Calculated properties

Crystal; Space group; Case; Functional; Remark; Result
Ni2Fe2Mn; C2/m; -; N12; doubtful; "density of states within about 0.4 eV of the Fermi level 1.448 states/eV per atom; spin polarisation near the Fermi level -16.71 %; largest spin moment on one atom 1.317 μB"
ZnCu2SiSe3Te; Cm; -; PBEsol0; -; theoretical band gap 1.98 eV
BiSnIn2Au2; R3m; neutral bismuth antisite on the indium site (4-fold site), 24-atom cell; DFT-LDA; -; density of states within about 0.4 eV of the Fermi level 0.415 states/eV per atom
CuAgF6; C2; -; r2SCAN meta-GGA; -; volume 12.0 Å³/atom